Simulation summary

formula & space group & theory & energy relative to the Pbca phase [meV atom⁻¹] \\
\hline
Sc$_2$O$_3$ (scandia) & Pbcn & r²SCAN & 14.72 \\